Computed values

[HSE06 at r2SCAN's lattice] MgO [Fm-3m, No. 225], oxygen self-interstitial, q = +1, point group C_2h: length of the defect's O-O bond = 1.306 angstrom